{"formula": "InGaZnO4 (amorphous, low density, 5.53 g/cm³)", "case": "In atom (neighbours O at 2.06, 2.19, 2.24 and 2.32 Å; H at 1.73 Å; nearest metal Zn at 2.94 Å; 1.73 Å from the defect) at an O vacancy with one H 4.3 Å away (charge +1; as H on metal; the missing O was bonded to 3 Ga and 1 Zn; the metals nearest to the vacant site are Ga at 2.1 Å, Zn at 2.2 Å, Ga at 2.4 Å, Ga at 2.5 Å and Ga at 3.1 Å)", "xc": "LAK ΔSCF on r²SCAN geometries", "remark": "not checked against measurements; a learned potential made the glass; the structure isn't a minimum in HSE06; without the cell's charged background, about 0.2 eV higher per unit of positive charge", "XPS chemical shift ΔEb of the In 3d level relative to its mean in the defect-free film [eV]": 0.21}
{"formula": "InP (indium(III) phosphide)", "case": "Tc-on-In substitution (TcIn), charge 0, atom: In with 4 P at 2.56 to 2.60 Å, 4.1 Å from the defect", "xc": "HSE06 ΔSCF on r²SCAN geometries", "remark": "such values missed their lab check, which had only other elements; one k-point can split like atoms by about 0.3 eV", "ΔBE(In 3d) vs. defect-free bulk [eV]": -0.09}
{"formula": "a-Al2O3/a-InGaZnO4 stack", "case": "In atom (bonded to 5 O at 2.08 to 2.26 Å; 5.6 Å from the defect's centre; 1.1 Å into the amorphous InGaZnO4 from the interface) at an O vacancy with added H (charge +3; 0.4 Å into the amorphous InGaZnO4 from the interface) in a stack", "xc": "r²SCAN ΔSCF on HSE06 geometries", "remark": "atoms' shifts narrowly missed their lab check; one small model of the interface; includes a wider rearrangement of the stack; an unsure alignment; atoms move off their sites; the passivant doesn't stay bonded at the defect", "In 3d core-electron binding energy shift (ΔCEBE), zeroed at the interior average of the amorphous InGaZnO4 film without the defect [eV]": 0.62}
{"formula": "amorphous InGaZnO_x (In/Ga/Zn molar ratio 10/1/1)", "case": "In atom (neighbours O at 2.05, 2.09, 2.11, 2.16 and 2.24 Å; nearest metal In at 3.13 Å; 3.68 Å from the defect) at an O vacancy (charge +2; the missing O was bonded to 3 In and 1 Ga; nearest metals Ga at 2.0 Å, In at 2.3 Å, In at 2.4 Å, In at 2.9 Å and In at 3.5 Å)", "xc": "r²SCAN ΔSCF", "remark": "not checked against measurements; a learned potential made the glass; includes a lasting rearrangement of the glass; without the cell's charged background, about 0.2 eV higher per unit of positive charge", "XPS chemical shift ΔEb of the In 3d level relative to its mean in the defect-free film [eV]": -0.02}
{"formula": "amorphous InGaZnO_x (In/Ga/Zn molar ratio 3/2/1)", "case": "metal atom (of those within 4 Å) whose 1s level changes most at interstitial H (charge +1)", "xc": "r²SCAN ΔSCF", "remark": "not checked against measurements; a learned potential made the glass; without the cell's charged background, about 0.2 eV higher per unit of positive charge; some sites include a lasting rearrangement of the glass", "lowest In 3d binding energy shift among 12 In sites with respect to the In average in the defect-free film [eV]": -0.26, "shift in In 3d core-electron binding energy (ΔCEBE) from the In average of the film without defects, maximum of 12 indium sites [eV]": 0.67, "ΔEB(Zn 2p) relative to the Zn average in the defect-free film (mean of 4 sites where the atom is Zn) [eV]": 0.37, "lowest Zn 2p binding energy shift among 4 Zn sites with respect to the Zn average in the defect-free film [eV]": 0.16, "shift in Zn 2p core-electron binding energy (ΔCEBE) from the Zn average of the film without defects, maximum of 4 zinc sites [eV]": 0.65}
{"formula": "amorphous ternary oxide containing indium and zinc in a mole ratio of 2 to 1", "case": "In atom (neighbours O at 2.11, 2.12, 2.13 and 2.25 Å; H at 1.82 Å; nearest metal Zn at 3.19 Å; 1.82 Å from the defect) at an O vacancy holding one H (charge +1; as H on metal; the missing O was bonded to 4 In; nearest metals In at 1.9 Å, In at 2.4 Å, In at 2.4 Å, In at 2.8 Å and Zn at 3.5 Å)", "xc": "LAK ΔSCF on r²SCAN geometries", "remark": "not checked against measurements; a learned potential made the glass; without the cell's charged background, about 0.2 eV higher per unit of positive charge", "XPS chemical shift ΔEb of the In 3d level relative to its mean in the defect-free film [eV]": -0.05}
{"formula": "amorphous In2O3", "case": "nearest metal to an H on metal at an O vacancy holding two H (charge +2)", "xc": "r²SCAN ΔSCF", "remark": "not checked against measurements; a learned potential made the glass; without the cell's charged background, about 0.2 eV higher per unit of positive charge", "ΔEB(In 3d) relative to the In average in the defect-free film (mean of 7 sites where the atom is In) [eV]": 0.36, "lowest In 3d binding energy shift among 7 In sites with respect to the In average in the defect-free film [eV]": 0.06, "shift in In 3d core-electron binding energy (ΔCEBE) from the In average of the film without defects, maximum of 7 indium sites [eV]": 0.67}
{"formula": "amorphous ternary oxide containing indium and gallium in a mole ratio of 2 to 1", "case": "random atom, defect-free", "xc": "LAK ΔSCF on r²SCAN geometries", "remark": "not checked against measurements; a learned potential made the glass", "In 3d core-level shift (CLS) averaged over 16 sites and referenced to the mean In binding energy in the defect-free film [eV]": -0.07, "In 3d chemical shift with respect to the average In 3d binding energy in the defect-free film, lowest of 16 sites [eV]": -0.44, "In 3d BE shift vs. the defect-free film's In mean (highest of 16 sites) [eV]": 0.59, "1σ width of the In 3d core-level shift (CLS) distribution for 16 sites [eV]": 0.28, "In 3d ⟨ΔEb⟩ over the 7 sites with bonds to 5 O (zero at the mean In binding energy of the film without defects) [eV]": 0.12, "In 3d ⟨ΔEb⟩ over the 9 sites with bonds to 6 O (zero at the mean In binding energy of the film without defects) [eV]": -0.21}